First-principles data

| compound | space group | theory | result | experiment |
|---|---|---|---|---|
| Sn2PbSe3 | C2/m, no. 12 | DFT (r2SCAN) | density 6.751 g/cm³; mean distance to the nearest neighbour 3.007 Å; mean distance from Se to its 6 nearest neighbours 3.035 Å | - |
| Pt2Y2Te | P-6m2, no. 187 | DFT (r2SCAN) | density 8.951 g/cm³; mean distance to the nearest neighbour 2.912 Å; lattice constant a 4.418 Å; lattice constant c 7.635 Å; mean distance from the Pt site to its 3 nearest neighbours 2.551 Å | - |
| Al4Ta | R-3m, no. 166 | DFT (r2SCAN) | density 5.779 g/cm³; mean distance to the nearest neighbour 2.777 Å; lattice constant a 2.939 Å; lattice constant c 33.29 Å; mean distance from the Ta site to its 12 nearest neighbours 2.880 Å | - |
| V2Ca2O7 | C2/m, no. 12 | DFT (r2SCAN) | density 2.996 g/cm³; mean distance to the nearest neighbour 1.820 Å; lattice constant a 7.235 Å; lattice constant b 9.284 Å; lattice constant c 4.965 Å; β of the conventional cell 102.2 ° | - |
| In2CuSrGe | I4mm, no. 107 | DFT (r2SCAN) | density 6.562 g/cm³; mean distance to the nearest neighbour 2.693 Å; lattice constant a 4.473 Å; lattice constant c 11.47 Å; mean distance from the Cu site to its 5 nearest neighbours 2.618 Å | - |
| SnLaNaO4 | P4/nmm, no. 129 | DFT (r2SCAN) | density 5.614 g/cm³; mean distance to the nearest neighbour 2.122 Å; lattice constant a 3.797 Å; lattice constant c 14.14 Å; mean distance from the Sn site to its 5 nearest neighbours 2.002 Å | - |
| In5P2AsBi2 | R3m, no. 160 | DFT (r2SCAN) | density 6.037 g/cm³; mean distance to the nearest neighbour 2.673 Å; lattice constant a 4.431 Å; lattice constant c 54.78 Å; mean distance from the Bi site to its 4 nearest neighbours 2.848 Å | - |
| AlInO3 | Cmc2_1, no. 36 | r2SCAN+D3(BJ) | density 5.217 g/cm³; mean distance to the nearest neighbour 1.841 Å; lattice constant a 3.204 Å; lattice constant b 14.84 Å; lattice constant c 5.082 Å; mean distance from the O site to its first shell of neighbours 1.787 Å | - |
| Nb3NaO8 | C2/c, no. 15 | DFT (r2SCAN) | density 4.862 g/cm³; mean distance to the nearest neighbour 1.909 Å; lattice constant a 9.674 Å; lattice constant b 11.79 Å; lattice constant c 5.149 Å; β of the conventional cell 91.66 ° | - |
| Y4ZnMgO8 | F-43m, no. 216 | DFT (r2SCAN) | density 4.767 g/cm³; mean distance to the nearest neighbour 2.144 Å; lattice constant a 9.278 Å; mean distance from Zn to its 4 nearest neighbours 2.089 Å; mean distance from Mg to its 4 nearest neighbours 2.102 Å | - |
| GaW2C | R3m, no. 160 | DFT (r2SCAN) | density 14.26 g/cm³; mean distance to the nearest neighbour 2.279 Å; lattice constant a 2.991 Å; lattice constant c 20.27 Å; mean distance from the W site to its 3 nearest neighbours 2.129 Å | - |
| InGaPSb | P2221 | hybrid DFT (HSE06) | density 5.153 g/cm³; mean distance to the nearest neighbour 2.531 Å; lattice constant a 6.015 Å; lattice constant b 6.035 Å; lattice constant c 5.988 Å; mean distance from Sb to its 4 nearest neighbours 2.696 Å | - |
| GaAgS2 | R3m, no. 160 | DFT (r2SCAN) | density 5.261 g/cm³; mean distance to the nearest neighbour 2.437 Å; lattice constant a 3.571 Å; lattice constant c 20.72 Å; shortest distance from Ag to another atom 2.410 Å | GaAgS2 (chalcopyrite, I-42d): density = 4.72 g/cm³ (X-ray) |
| BiScOS2 | Ima2, no. 46 | DFT (PBEsol) | density 5.998 g/cm³; mean distance to the nearest neighbour 2.342 Å; lattice constant a 5.492 Å; lattice constant b 6.467 Å; lattice constant c 10.41 Å; mean distance from the Sc site to its 2 nearest neighbours 2.058 Å | - |
| InAgCa2Te4 | I-42m, no. 121 | DFT (r2SCAN) | density 4.310 g/cm³; mean distance to the nearest neighbour 2.882 Å; lattice constant a 6.768 Å; lattice constant c 13.68 Å; mean distance from the Ca site to its 4 nearest neighbours 3.047 Å | - |
| PtAgIn6 | P-6m2 | DFT (PBEsol) | density 9.076 g/cm³; mean distance to the nearest neighbour 2.895 Å; lattice constant a 6.853 Å; lattice constant c 4.461 Å; mean distance from the In site to its 12 nearest neighbours 3.221 Å | - |